[GLLB-SC] CdPb2S2Se [Imm2], under +0.75% shear between [001] and [100]: hole mass (harmonic mean over directions) = 0.290 m_e